{"formula": "tetragonal MgRb2GeTe4", "sg": "I-42m, No. 121", "case": "(100) in-plane biaxial strain of -0.8%", "xc": "B3LYP", "computed smallest valence-to-conduction band gap at the same k-point [eV]": 2.111}
{"formula": "rhombohedral ZnCd4STe4", "sg": "R3m, No. 160", "xc": "PET-OMAD-S (machine-learned potential)", "G_Hill [GPa]": 15.68, "E_VRH [GPa]": 42.02, "c11 [GPa]": 67.51, "c12 [GPa]": 31.80, "c13 [GPa]": 29.64, "c33 [GPa]": 77.26}
{"formula": "InGaSe2", "sg": "P3m1", "case": "at 2 GPa", "xc": "r2SCAN+D3(BJ)", "lowest ω_opt(Γ) (< 0 if imaginary) [1/cm]": 25.41}
{"formula": "orthorhombic Sb2Te3 (antimony telluride)", "sg": "Pnma, No. 62", "xc": "PET-OMat-S+D3(BJ) (machine-learned potential)", "ΔHf [eV/atom]": -0.09, "measured": "Sb2Te3 (rhombohedral, R-3m): formation enthalpy -56.5 kJ/mol (298 K)"}
{"formula": "TaP", "sg": "I41md", "case": "-2.4% uniaxial strain along [110]", "xc": "B1WC", "strain energy [meV/atom]": 13.82, "stress along the uniaxial loading direction (positive for tension) [GPa]": -11.77}
{"formula": "orthorhombic TaCs3S2Se2", "sg": "Fmm2, No. 42", "case": "(001) in-plane biaxial strain of +1%", "xc": "HSE", "computed smallest valence-to-conduction band gap at the same k-point [eV]": 3.401, "strain energy [meV/atom]": 0.802, "average in-plane stress (σxx + σyy)/2 (tensile > 0) [GPa]": 0.311}
{"formula": "full-Heusler Pd2LiSi", "xc": "HISS", "V/N [Å3/atom]": 12.8}
{"formula": "tetragonal intermetallic Sc3AgGa2", "sg": "P4/mmm, No. 123", "xc": "r²SCAN", "computed Eg [eV]": 0.00}
{"formula": "rhombohedral bismuth antimonide Bi7Sb", "sg": "R3m, No. 160", "xc": "HSE", "ΔHf [eV/atom]": 0.00}
{"formula": "Sr2H4SeS3", "sg": "Cm", "case": "-3% uniaxial strain along [001]", "xc": "HSE06+D3(BJ)", "computed Eg [eV]": 4.08}
{"formula": "CrB-type nickel monoboride", "xc": "BEEF-vdW", "remark": "without LO-TO splitting", "highest optical phonon frequency at Γ [1/cm]": 794}
{"formula": "trigonal Mn3Mg3Se4Te2", "sg": "P3m1, No. 156", "case": "(0001) in-plane biaxial strain of +2%", "xc": "GGA-PBEsol", "remark": "not the ground state", "V/N [Å3/atom]": 27.9}
{"formula": "CuPt-type AgPd", "xc": "r²SCAN", "basal-plane ρλ [10⁻¹⁶ Ω m²]": 8.268, "ρλ along the c-axis [10⁻¹⁶ Ω m²]": 13.53}
{"formula": "orthorhombic intermetallic Nb2Mo", "sg": "Cmcm, No. 63", "xc": "MACE-MPA-0 (machine-learned potential)", "lowest ω_opt(Γ) (< 0 if imaginary) [1/cm]": 127.4}
{"formula": "monoclinic lanthanum lutetium yttrium oxide LaLuY2O6", "sg": "Pm, No. 6", "case": "ε_[100] = -1%, uniaxial", "xc": "HSE06+BSE", "refractive index at 589 nm including excitonic effects": 2.150}
{"formula": "rhombohedral CaBaPBr", "sg": "R3m, No. 160", "xc": "WC+SOC", "CBM effective mass [m_0]": 0.49}
{"formula": "tetragonal intermetallic AgCu4", "sg": "I4/m, No. 87", "xc": "HSE", "near-Fermi-level density of states (DOS, window half-width ≈ 0.2 eV) [states/eV per atom]": 0.232}
{"formula": "orthorhombic PbSn2SiO8", "sg": "Cmmm, No. 65", "xc": "r²SCAN", "ΔHf [eV/atom]": -1.84}
{"formula": "Ga4BAs5", "sg": "I-4", "xc": "PET-MAD-S 1.6 (machine-learned potential)", "c44 [GPa]": 66.11, "Poisson's ratio (Voigt–Reuss–Hill average)": 0.213, "Vickers hardness (empirical model) [GPa]": 7.957, "polycrystalline P-wave velocity [km/s]": 5.192, "aggregate shear-wave velocity VS [km/s]": 3.134, "θD from elastic constants [K]": 376.6}
{"formula": "Cu2AlBiO6", "sg": "R3", "xc": "r²SCAN", "remark": "without LO-TO splitting", "highest optical phonon frequency at Γ [1/cm]": 581}
{"formula": "Ti4SiC2As", "sg": "P-6m2", "xc": "HSE", "ΔHf [eV/atom]": -0.97}
{"formula": "monoclinic Ge5Si", "sg": "P21, No. 4", "xc": "r²SCAN", "CBM effective mass [m_0]": 0.14}
{"formula": "tetragonal Cu2SiO4", "sg": "I-42d, No. 122", "case": "under biaxial strain of +1.6% in the (001) plane, other dimensions fixed", "xc": "r²SCAN", "lowest ω_opt(Γ) (< 0 if imaginary) [1/cm]": -43.25}
{"formula": "tetragonal Ca2MgNBi", "sg": "P4/mmm, No. 123", "xc": "HSE", "ΔHf [eV/atom]": -0.92}